crystal & space group & case & theory & remark & result \\
\hline
hexagonal Fe₃Sn & - & spins alternating (0001) planes & PBEsol & doubtful: it includes the strain energy of another functional's geometry & ΔE relative to the FM-initialized calculation 161.4 meV per Fe atom \\
Ta₆C₂N & P312 & +0.75% biaxial strain in the (0001) plane & PBE & - & DOS within ~0.2 eV of E_F 0.325 states/eV per atom; strain-induced change in total energy 2.372 meV atom⁻¹; direction-averaged in-plane stress σ_ip (positive for tension) 3.546 GPa \\
Hf₂ZrTiO₈ (hafnium zirconium titanium oxide) & Pmm2 & - & PBEsol & doubtful: it includes the strain energy of another functional's geometry & formation energy -3.4 eV/atom \\
ordered Ge₀.₂₅Si₀.₇₅O₂ & Pmmm & - & SevenNet-l3i5 (machine-learned potential) & - & lowest zone-center optical phonon frequency (negative if imaginary) 191.4 1/cm \\